Computed values

When Ru at the Σ3 (112)[1-10] symmetric tilt grain boundary (coherent twin) in bcc W (on W sites, solute coverage 8.13 atoms/nm²) is calculated with r²SCAN (remark: the solute changed the boundary's structure), the minimum Ru–W separation is 2.64 Å, the shortest Ru–Ru interatomic distance is 2.74 Å, the net Bader charge of the Ru solute atom is -0.56 e and the grain boundary expansion relative to the clean boundary, measured along the boundary normal is -0.16 Å.